Computed values

Crystal & Space group & System & Theory & Remark & Result \\
\hline
gaseous ZnCl(NEtMe) & - & name: chloro(ethylmethylamido)zinc & binary-encounter-Bethe (BEB) theory on Hartree-Fock orbitals with an ωB97M-V threshold & this method missed its lab check & maximum total electron ionization cross section σ$_{max}$ 15.9 Å² \\
an O vacancy with added N near the interface of amorphous Al2O3 on amorphous InGaZn4O7 & - & 1.9 Å into the amorphous Al2O3 from interface 1 & HISS & one site in one model; shallow levels aren't counted; includes a wider rearrangement of the stack; a more oxidized form may be more stable & stable charge state at the a-InGaZn$_4$O$_7$ VBM 5 e \\
reaction Rh(EtCp)(cod)* + O* → Rh(EtCp)* + cyclo[CH(O)CH2CH2CHCHCH2CH2CH]* on Rh(100) & - & cod: 1,5-cyclooctadiene & r²SCAN+rVV10//rev-vdW-DF2 & this method puts whole depositions too far uphill; an adsorbed state has a lower form, perhaps behind a barrier & energy of reaction with all species adsorbed separately -1.85 eV \\
loss of one H atom from adsorbed HCOOH to the Ir(111) surface, leaving COOH* and H*, at a CH$_2$CHCH$_2$ precoverage of 2.9 per nm² & - & 1.03 nm² cell & harmonic transition-state theory on optB88-vdW//rev-vdW-DF2 & the same calculation in rev-vdW-DF2 missed its lab check on clean surfaces' barriers; any barrier to entering the layer is left out & common logarithm of the reaction probability per surface collision from the gas phase at 300 °C, layer blocking not included -5.4 \\
O-site Cl in amorphous Ga-Zn mixed oxide ([Ga]:[Zn] = 2:1) & - & at an O site originally bonded to Ga at 1.83 Å, Ga at 1.84 Å, Zn at 2.02 Å & HSE06 (relaxed in HSE06) & a learned potential made the glass; not checked against measurements; one site in one model; one of its charges may have a lower form; includes a lasting rearrangement of the glass & (+/−) charge transition level below the CBM -0.14 eV \\
zinc-blende GaP & F-43m & Ru on Ga's site, charge -1, spin 1, about C3v symmetry, nucleus: P with 1 Ru at 2.27 Å and 3 Ga at 2.36 to 2.37 Å, 2.27 Å from the atom with the most spin & DD-PBE0 on HSE06 geometries & the ground state is unsure & ∫(ρ↑ − ρ↓) dV over the atom's Voronoi cell 0.031 electrons \\
pristine Ru(0001) & - & band of the antisymmetric N-C stretch of CH3 bonded to N (mixed with the rock of CH3 bonded to N; the higher in wavenumber of 2 such; 4 modes per cell) at the reacting site after the step Hf(NMe2)4 → Hf(NMe2)3* + NMe2*, 1.0 nm² cell & rev-vdW-DF2 & such values missed their lab check in r2SCAN+rVV10; the product may have lower forms & intensity-weighted harmonic frequency ΣI_iω_i/ΣI_i 1141 cm⁻¹ \\
HfZrO$_4$ & Pc, no. 7 & (Ta$_{Hf}$ + La$_{Hf}$) complex, polar orthorhombic phase, Hf and Zr in alternate (001) planes, charge -2 & DFT-r2SCAN & such values missed their lab check, which had only other elements; the ground state's spin is unsure & initial-state Zr 3d core-level binding energy shift relative to the pristine crystal for an atom 2.9 Å from the defect center -0.90 eV; initial-state Zr 3d core-level binding energy shift relative to the pristine crystal for an atom 3.2 Å from the defect center -0.15 eV; initial-state Zr 3d core-level binding energy shift relative to the pristine crystal for an atom 4.7 Å from the defect center -0.45 eV \\
amorphous Al$_2$O$_3$ with 7.2 OH groups/nm² & - & C atom (in C12H31MoN4; bonded to N and 3 C; one of 2 alike) of reacted Mo(NtBu)2(NMe2)2 (turned into C12H31MoN4 (with H from the slab, on O)), coverage 0.45 per nm² & HSE06 ΔSCF on r²SCAN+rVV10 geometries & not checked against measurements; one small patch, and a learned potential made the glass; the surface is metastable, as it has a lower form; other products may be lower & core-level C 1s binding-energy shift (relative to C bonded to N and 3 C in gaseous Mo(NtBu)2(NMe2)2) 0.52 eV \\
bare β-Si3N4(10-10) & - & C atom (in C5H7O2; bonded to 3 H and C; one of 2 alike) of reacted acetylacetone (enol) (split into C5H7O2 (on Si) and H (on N)), coverage 0.76 per nm² & r²SCAN ΔSCF on r²SCAN+rVV10 geometries & not checked against measurements; other products may be lower & initial-state part of the C 1s shift (relative to C bonded to 3 H and C in gaseous Hacac, a mean over 2 such atoms) 1.54 eV \\
wurtzite-type AlN with strontium substituted on 4.17% and hafnium on 4.17% of the cation sites & - & stress-free, one quasi-random Al44Sr2Hf2N48 cell & HSE06 on r²SCAN+rVV10 geometries & this method missed its lab check & calculated band gap E$_g$ (counting any defect levels) 4.5 eV \\
the aqueous cleavage of the Zn-Se bond of Zn(OH)(H2O)2-SeH (a cluster model of ZnSe) by HBr & - & 3 further explicit waters, etchant at 1 mol/L, its parts already together, a path on which the metal first binds the new group & ωB97M-V/SMD//B3LYP-D4 & this method missed its lab check; includes the metal's uptake of water; the metal may hold too few waters & electronic energy of the pre-reaction complex with respect to the separated reactants -132.2 kJ mol⁻¹; TS1 electronic energy relative to the free reactants (Zn-Br bond forms) -126.4 kJ mol⁻¹; ΔE$_{el}$ of the intermediate vs. separated reactants (scissile bond intact, new non-aqua ligand on the metal) -152.3 kJ mol⁻¹; electronic energy of TS2 (Zn-Se bond cleavage) relative to the separated reactants -97.3 kJ mol⁻¹; ΔE$_{el}$(separated reactants → product complex) -106.5 kJ mol⁻¹ \\
AlSb (F-43m) with Sn on 6.25% of the Al sites (1.1×10²¹ cm⁻³) & - & periodic array of neutral dopants, at the undoped r2SCAN+rVV10 lattice, no spin-orbit coupling & TASK on r²SCAN geometries & not checked against measurements; the conduction band edge is ill-defined & shift due to doping of the lowest-lying minority-spin state of the split conduction band minimum (CBM) -0.389 eV; spectral weight of the lowest level of the split conduction band edge (minority spin) 26 %; ΔE on doping, 2nd-lowest split CBM level (minority spin) 0.032 eV; minority-spin spectral weight carried by the second-lowest level arising from the splitting of the conduction band minimum (CBM) 70 % \\
gaseous Ti(O)H2 & - & name: dihydridooxotitanium & r²SCAN-D4//ωB97X-D3(BJ) & - & AEA 1.67 eV \\
an adatom of Ge on free-standing monolayer 2H-MoTe2 & - & - & r²SCAN+rVV10 & such values missed their lab check & (2+/+) charge transition level above the VBM 0.05 eV; (2+/+) charge transition level below the CBM 1.12 eV; (+2/+1) charge transition level relative to the vacuum level -5.03 eV; (+/0) charge transition level above the VBM 0.42 eV; (+/0) charge transition level below the CBM 0.75 eV; (+1/0) charge transition level relative to the vacuum level -4.66 eV \\
Pbcn-phase Hf$_{0.5}$Zr$_{0.5}$O$_2$ with Sr and Nb substituting 6.25% and 12.5% of the cations, respectively & - & stress-free, one quasi-random Hf13Zr13Nb4Sr2O64 cell & DFT-PBEsol & not checked against measurements & pseudocubic lattice parameter, shortest axis 4.996 Å; length of the middle pseudocubic axis 5.168 Å; longest edge of the pseudocubic cell 5.571 Å \\
LaF3(0001) & - & ligand transfer F* + SiF2Cl2 → Cl* + SiF3Cl, which hands Cl to a top La atom (originally bonded to 9 F), 1.33 nm² cell & r²SCAN+rVV10 & other bonds change too & new Cl–La bond length in the product 2.92 Å \\
SiH$_2$Cl adsorbed on the Co/Si-terminated (100) surface of CoSi at an acetylacetonate precoverage of 2.6 nm⁻² & - & 1.56 nm² cell, acac: acetylacetonate & RPBE//rev-vdW-DF2 & the same calculation in rev-vdW-DF2 missed its lab check on clean surfaces & formation energy w.r.t. SiH$_4$(g) + HCl(g) + H$_2$(g) -0.80 eV \\
reaction TiI4* → TiI3* + I* on Al-terminated γ-TiAl(110) precovered with 17.5 Al per nm² & - & 1.37 nm² cell & optB88-vdW//rev-vdW-DF2 & the same calculation in rev-vdW-DF2 missed its lab check on clean surfaces' barriers; DFT didn't follow the whole path & transition-state energy relative to the gas-phase reactant -2.00 eV \\
4H-SiC & P63mc & B on C's site next to Mg on Si's site, on the hexagonal site of Si and the quasi-cubic site of C, net spin 2 μB at charge +1 and 1 μB at charge 0, in a metastable form at charge +1 & DFT-r2SCAN & one charge is never the lowest (negative U); this method missed its lab check & (+/0) charge transition level above the VBM 0.03 eV; (+/0) charge transition level below the CBM 2.58 eV \\
clean InAs(110) & - & reaction H2 → H* + H* (dissociative adsorption), 1.57 nm² cell & transition-state theory on r²SCAN+rVV10 & this method missed its lab check on barriers & decadic logarithm of the rate per available site in 1/s, from the gas phase over the barrier, at 1 Torr and 100 °C -14.4; decadic logarithm of the rate per available site in 1/s, from the gas phase over the barrier, at 1 Torr and 200 °C -10.5; decadic logarithm of the rate per available site in 1/s, from the gas phase over the barrier, at 1 Torr and 300 °C -7.9; decadic logarithm of the rate per available site in 1/s, from the gas phase over the barrier, at 1 Torr and 400 °C -6.1 \\
monoclinic HfO$_2$ & P2$_1$/c, no. 14 & (Li$_{i}$ + Y$_{Hf}$) complex, charge +1, spin 1/2, about C1 symmetry, nucleus: Li with 5 O at 1.80 to 2.19 Å and 3 Hf at 2.43 to 2.81 Å, part of the defect, 5.15 Å from the atom with the most spin & r²SCAN on HSE06 geometries & a lower, rearranged state exists & contact hyperfine coupling to the lithium-7 nucleus -0.03 MHz; dipolar HFCC A$_{dip}$ of ⁷Li (A∥ = A$_{iso}$ + 2A_dip) 0.18 MHz; nuclear quadrupole coupling constant of lithium-7 0.22 MHz; ∫(ρ↑ − ρ↓) dV over the atom's Voronoi cell 0.000 electrons \\
a single Mg adatom on W(100) & - & - & DFT-PBEsol & the same calculation in r2SCAN+rVV10 missed its lab check on metal adatoms & atomic adsorption energy with respect to the isolated atom (negative means binding) -2.509 eV \\
clean RuAl(110) surface & - & ordered monolayer of the alcohol C12H26O (R-OH → RO* + ½ H2, R = dodecyl), 3.99 molecules per nm², 1 per cell & BEEF-vdW on rev-vdW-DF2 geometries & this kind of calculation missed its lab check; r2SCAN+rVV10's magnetism here may be an artefact; such changes were mostly too negative & coating-induced work function change -1.86 eV \\
t-ZrO$_2$ & - & point defect Fe$_{i}$ & DD-RSH-CAM & a lower state may be missing; a further charge may be stable; this method missed its lab check & lower limit of the stable charge states -2 e \\
WO3 & P21/c & vanadium (V, which isn't a vacancy) on W's site & r²SCAN with HSE06 band edges & such peaks were too low in GaN; this method missed its lab check on levels & vertical emission energy for radiative electron capture by the 0 state 1.84 eV \\
ZrN & Fm$\bar{3}$m, no. 225 & under a constant hydrostatic pressure of 4 GPa, in tension along [111], other stresses relaxed, stress and strain counted from the hydrostatic state & DFT-r2SCAN & past the first instability in r2SCAN & lowest vibrational frequency of a small supercell strained 22.5% in tension (rigid translations removed, imaginary shown as negative) -3.91 THz; lowest vibrational frequency of a small supercell strained 25% in tension (rigid translations removed, imaginary shown as negative) -5.85 THz; lowest vibrational frequency of a small supercell strained 37.5% in tension (rigid translations removed, imaginary shown as negative) -11.47 THz \\
amorphous oxide of In and Zn in the atomic ratio 2:1 & - & O atom (neighbours Zn at 2.06 Å (which has 4 O), In at 2.12 Å (5 O), In at 2.16 Å (5 O), In at 2.52 Å (6 O); 1.9 Å from the defect) at an O vacancy (charge +2; the missing O was bonded to 3 In; nearest metals In at 1.9 Å, In at 2.2 Å, In at 2.5 Å, In at 3.0 Å and In at 3.2 Å) & r²SCAN with half a core hole & such values missed their lab check; a learned potential made the glass & shift in the O K-edge absorption threshold with respect to the same atom without the defect -0.43 eV; change in oxygen K-edge X-ray absorption centroid energy from that of the same atom without the defect -0.13 eV \\
a shorted capacitor of polar (Pca21) Hf0.5Zr0.5O2 (001) between Mo(110) electrodes & - & 8 cation planes thick, ordered alloy, bcc Mo strained to fit the film, abrupt single-domain model, polarization counted from cubic fluorite, polarized from bottom to top, with one O moved from the film's outermost layer into the electrode at the top interface, one per 79 Å², neutral cell & r²SCAN+rVV10 & not checked against measurements & Bader electron transfer ΔN (defect → top-electrode atoms) -0.22 \\
wurtzite-type AlN with magnesium substituted on 8.33% and silicon on 8.33% of the cation sites & - & (0001) film at -1% biaxial strain, one quasi-random Al40Mg4Si4N48 cell, uniform polarization reversal through the layered hexagonal structure & r²SCAN+rVV10 & - & average anion displacement relative to the cations 1.214 Å; average dynamical charge per anion along the switching path -2.96 e \\
amorphous-phase In$_2$O$_3$ & - & O atom (bonded to 3 In; 3.36 Å from the defect) at interstitial H (charge +1; as a hydroxyl; nearest metals In at 2.4 Å, In at 2.7 Å, In at 2.8 Å, In at 2.9 Å and In at 3.7 Å) & LAK on r²SCAN geometries & such values missed their lab check; a learned potential made the glass & C_Q (e²qQ/h) of ¹⁷O 3.35 MHz \\
ZrCp(NMe2)3 adsorbed on hydroxylated wurtzite ZnO(0001), with 5.6 bridging OH per nm² & - & coverage 0.92 per nm², intact & r²SCAN+rVV10 & partly dissociated, with a bond stretched by over 18%; the slab has an unscreened polarization field; a bond of the surface opens & min. d(Zr–O), adsorbate Zr to surface O 2.22 Å; min. d(N–Zn), adsorbate N to surface Zn 2.01 Å; minimum H-bond length, surface O-H···N (H···acceptor distance) 1.87 Å; largest Zr-N bond length change, adsorbed minus free molecule 0.451 Å; largest Zr-C bond length change, adsorbed minus free molecule 0.071 Å; largest C-N bond length change, adsorbed minus free molecule 0.020 Å \\